Calculated properties

Li$_5$Fe$_3$As$_2$O$_{10}$ (P1) | r2SCAN+U | volume per atom: 9.4 Å³/atom
ScPdZn (Cmcm) | fully quasi-harmonic phonons in HSE06 (with r2SCAN's k-mesh correction) | directionally averaged coefficient of linear thermal expansion at 300 K from HSE06 within the full quasiharmonic approximation: 12.9 ppm/°C
berlinite (aluminum orthophosphate) (P3$_1$21) | r²SCAN | density: 2.62 g/cm^3 | decomposition energy (negative if stable): -81 meV per atom | cohesive energy (E$_{coh}$): 5.90 eV per atom; vs experiment: density 2.566 g/cm³ (trigonal, 293 K)
Y$_4$CuS$_3$ (Cmmm) | Boltzmann equation in r2SCAN | r2SCAN BTE coherent share of κ$_{lat}$ at 300 K: 1.05 % | mean relative phonon linewidth at 300 K (BTE, r2SCAN): 0.85 %
PrSeBr (P2$_1$/c) | r2SCAN+rVV10 | bulk elastic modulus: 37 GPa
Zr$_2$GeAs$_3$ (P$\bar{4}$m2) | r²SCAN | bulk elastic modulus: 115 GPa
Sr$_3$Y$_2$Ge$_3$O$_{12}$ (Ia$\bar{3}$d) | an independent-particle absorption spectrum (r2SCAN, shifted to HSE06's gap) | calculated absorption onset relative to the band gap: 0.21 eV | Δn(589 nm): 0.000 | refractive index at a wavelength of 589 nm: 1.81
PrSi (praseodymium monosilicide) (Pnma) | r²SCAN | E$_{form}$: -0.81 eV per atom